Calculated properties

Within RPBE//r2SCAN+rVV10, the removal of one surface atom as SiCl2(g) on HCl-adsorbed Si(100) (θ = 6.8 HCl/nm², clean starting surface: p(2×2), buckled dimers) (1.18 nm² supercell) (remark: not checked against measurements; a rebuilt layer, which a real surface needn't reach; an upper bound) is found to have a removal energy (at the easiest site found, with any ligands taken from the surface) of 1.04 eV.